Simulation summary

Formula  Space group  Functional  Formation energy [eV per atom]
Ti4WV3C4  R3m  r2SCAN+SOC  -0.56